Simulation summary

Within PBEsol, a neutral Mg-on-Ir antisite in Mg2IrCu3 [R-3m] (24-atom cell) is found to have a density of states within about 0.4 eV of the Fermi energy of 0.381 states/eV per atom.
An Ag dopant on a Ru site in Ta<sub>5</sub>Ru [#123] (1 of 4 replaced) was studied in rVV10, where its density of states within about 0.4 eV of the Fermi energy equals 0.850 states/eV per atom.
Within PBEsol, CaAu [Cmcm] is found to have a density of states within about 0.4 eV of the Fermi energy of 0.508 states/eV per atom.
Within HSE03, Al substituting for As (next to 6 Os and 3 Zr) in ZrOsAs [P31m] (1 in 9) (remark: doubtful: the cells may differ in a second way, such as a distortion that only some of them made, so their differences needn't come from the stated change) is found to have a density of states within about 0.4 eV of the Fermi energy of 0.360 states/eV per atom.
Within LAK, zinc-blende SnGe is found to have a density of states within about 0.4 eV of the Fermi energy of 0.038 states/eV per atom.
A Ga dopant on a Rh site in Rh<sub>3</sub>Se<sub>8</sub> [#148] (1 of 9 replaced) was studied in vdW-DF-cx, where its density of states within about 0.4 eV of the Fermi energy equals 0.351 states/eV per atom.
Within AM05, La<sub>2</sub>Ir<sub>5</sub>Ni<sub>5</sub> [#47] is found to have a density of states within about 0.4 eV of the Fermi energy of 0.959 states/eV per atom.
Within r2SCAN, CaPd<sub>2</sub>Sn [#59] is found to have a density of states within about 0.4 eV of the Fermi energy of 0.400 states/eV per atom.
Within PBEsol, ScIn2Hf4N7 [C2/m] is found to have a density of states within about 0.4 eV of the Fermi energy of 0.173 states/eV per atom.
A Fe dopant on a Mn site in Heusler MnRu<sub>2</sub>Sb (1 of 8 replaced) was studied in LDA, where its density of states within about 0.4 eV of the Fermi energy equals 0.653 states/eV per atom, its spin polarization near E<sub>F</sub> equals 54.05 %, its total spin moment per cell equals 32.31 μB and its maximum local spin moment equals 3.322 μB.
A neutral Te vacancy in a sheet of NbMo<sub>2</sub>Se<sub>4</sub>Te<sub>2</sub> (supercell of 27 atoms) was studied in r2SCAN, where its density of states within about 0.4 eV of the Fermi energy equals 0.447 states/eV per atom.
Within BEEF-vdW, LaNiSb<sub>2</sub> [#129] is found to have a density of states within about 0.4 eV of the Fermi energy of 0.642 states/eV per atom.
Within PBEsol, a neutral Os vacancy in filled skutterudite BaOs<sub>4</sub>Sb<sub>12</sub> (supercell of 34 atoms) is found to have a density of states within about 0.4 eV of the Fermi energy of 0.487 states/eV per atom.
Within r2SCAN, P substituting for N (site 2 of 8) in W2Mo5CrN8 [P3m1] (12.5% P) is found to have a density of states within about 0.4 eV of the Fermi energy of 0.437 states/eV per atom.
Within LDA, Ni3Ti-type TiPd<sub>3</sub> is found to have a density of states within about 0.4 eV of the Fermi energy of 0.535 states/eV per atom.
A S dopant on an O site (site 4 of 9) in YZr<sub>4</sub>O<sub>9</sub> [#1] (doped with 11.1% sulfur) was studied in AM05, where its density of states within about 0.4 eV of the Fermi energy equals 0.269 states/eV per atom.
Within r2SCAN+SOC, CuMo<sub>7</sub>N<sub>8</sub> [#156] (closely spaced impurity pair) is found to have a density of states within about 0.4 eV of the Fermi energy of 0.356 states/eV per atom.
An Au dopant on a Cu site in Pt<sub>7</sub>Cu<sub>2</sub> [#162] (1 of 6 replaced) was studied in HSE06, where its density of states within about 0.4 eV of the Fermi energy equals 0.703 states/eV per atom.
Within r2SCAN+SOC, TaRhCu4 [F-43m] is found to have a density of states within about 0.4 eV of the Fermi energy of 0.387 states/eV per atom.
Within OFR2, VNi<sub>2</sub>Si<sub>3</sub> [#160] is found to have a density of states within about 0.4 eV of the Fermi energy of 0.521 states/eV per atom.
Within LDA, IrNiGe2Si2 [R-3m] is found to have a density of states within about 0.4 eV of the Fermi energy of 0.325 states/eV per atom.
A neutral Ca-on-Mn antisite in BaCaMn<sub>2</sub>O<sub>5</sub> [#123] (supercell of 36 atoms) was studied in HSE06 (remark: not the ground state), where its density of states within about 0.4 eV of the Fermi energy equals 0.090 states/eV per atom, its spin polarization near E<sub>F</sub> equals 100 %, its total spin moment per cell equals 27 μB and its maximum local spin moment equals 3.475 μB.
Within rev-vdW-DF2, HfTiTe<sub>4</sub> [#10] (remark: doubtful) is found to have a density of states within about 0.4 eV of the Fermi energy of 0.433 states/eV per atom.
Pt<sub>2</sub>NiCu<sub>3</sub> [#12] was studied in HSE06, where its density of states within about 0.4 eV of the Fermi energy equals 0.356 states/eV per atom.
Within LAK, a Sc dopant on a Zr site in Zr<sub>2</sub>SbP [#194] (1 of 16 replaced) is found to have a density of states within about 0.4 eV of the Fermi energy of 0.343 states/eV per atom.
Within HSE06, a Pb dopant on a Sb site (5-fold site) in Sr<sub>2</sub>MgIr<sub>4</sub>Sb<sub>3</sub> [#115] (1 of 12 replaced) is found to have a density of states within about 0.4 eV of the Fermi energy of 0.387 states/eV per atom.
VPt12Au3 [P4/mmm] was studied in r2SCAN, where its density of states within about 0.4 eV of the Fermi energy equals 1.025 states/eV per atom.
Within optPBE-vdW, Pt substituting for Co (next to 7 Co, 6 Ge and 1 Ni) in Co5Ni2Ge4 [P3m1] (1 in 15) is found to have a density of states within about 0.4 eV of the Fermi energy of 0.870 states/eV per atom, a spin polarization near E<sub>F</sub> of -29.38 % and a maximum local spin moment of 1.341 μB.
A neutral La vacancy (next to 6 Al, 2 Au and 3 La) in La3AuAl3 [C2/m] (42-atom cell) was studied in r2SCAN, where its density of states within about 0.4 eV of the Fermi energy equals 0.631 states/eV per atom.
Ti<sub>5</sub>Fe<sub>4</sub>Ga [#123] was studied in HSEsol, where its density of states within about 0.4 eV of the Fermi energy equals 0.266 states/eV per atom.
Mg<sub>3</sub>WRh<sub>4</sub> [#139] was studied in r2SCAN+SOC, where its density of states within about 0.4 eV of the Fermi energy equals 0.366 states/eV per atom.
A neutral Ni vacancy (12-fold site) in dinickel germanide (Ni<sub>2</sub>Ge) [#189] (supercell of 27 atoms) was studied in HSE06, where its density of states within about 0.4 eV of the Fermi energy equals 0.259 states/eV per atom.